Computed values

compound  system  theory  remark  minimum Al(molecule)–H(inhibitor) distance [Å]  precursor Al height above the top non-hydrogen atom of the undisturbed layer [Å]  adsorbate net charge from Bader analysis [e]
bare Cu(111) surface  triethylaluminium adsorbed on a full inhibitor layer of butanethiol (bound by BuSH → C4H9S* + ½ H2; 6.1 per nm²), less one molecule per cell,, cell footprint 1.48 nm²  r2SCAN+rVV10  -  2.51  1.7  0.00
bare W(110)  triethylaluminium adsorbed on a full inhibitor layer of butanethiol (bound by BuSH → C4H9S* + ½ H2; 6.1 per nm²), 1.48 nm² cell  r2SCAN+rVV10  -  2.41  3.0  0.00
bare Ru(0001) surface  triisobutylaluminium adsorbed on a full inhibitor layer of butanethiol (bound by BuSH → C4H9S* + ½ H2; 5.7 per nm²), less one molecule per cell,, cell footprint 1.57 nm²  r2SCAN+rVV10  -  2.79  0.8  -0.01
bare Mo(110) surface  AlCl3 adsorbed on a full inhibitor layer of butanethiol (bound by BuSH → C4H9S* + ½ H2; 5.9 per nm²), cell footprint 1.54 nm²  r2SCAN+rVV10  -  2.12  2.3  0.01
TiN (100), bare  hydridodimethylaluminium adsorbed on a full inhibitor layer of butanethiol (bound by BuSH → C4H9S* + ½ H2; 5.6 per nm²), cell footprint 1.78 nm²  r2SCAN+rVV10  its electronic state is in doubt; the reference layer relaxed to a lower form  2.28  2.6  0.01